First-principles data

Ge3Si3N8 (space group Imm2), +1.5% biaxial strain in the (001) plane
functional: LDA
ε(0): 14.4

cubic CoTe2 (cobalt ditelluride) (space group Pa-3)
functional: LDA
remark: doubtful: it includes the strain energy of another functional's geometry
formation energy per atom: -0.27 eV atom⁻¹
observed: CoTe2 (Pnnm): formation enthalpy -19.5 kcal/mol (measured at 603-723 K, corrected to 298 K with estimated heat capacity change, emf cell)

orthorhombic NiFe7B4 (space group Amm2)
functional: PBEsol
net magnetization: 1.09 μB/atom

ZnAg2Ge (space group Fm-3m)
functional: SevenNet-l3i5 (machine-learned potential)
C11: 71.16 GPa
C12: 83.62 GPa
C44: 1.34 GPa

tetragonal ordered Ge0.25Si0.75 (space group P-4m2), under biaxial strain of +1% in the (100) plane
functional: PBE
total energy per atom referenced to zero strain: 2.445 meV atom⁻¹
average in-plane stress (tensile positive): 1.833 GPa

AgInSn2 (space group P-6m2)
functional: r2SCAN
mean atomic volume: 26.0 Å³/atom

tetragonal AgInTe2 (silver indium telluride) (space group P-4m2)
functional: WC
calculated band gap: 0.00 eV
observed: AgInTe2 (I-42d): band gap 1.0 eV

trigonal Mg3SbBi (space group P3m1), under biaxial strain of -0.8% in the (0001) plane
functional: r2SCAN
mean atomic volume: 26.7 Å³/atom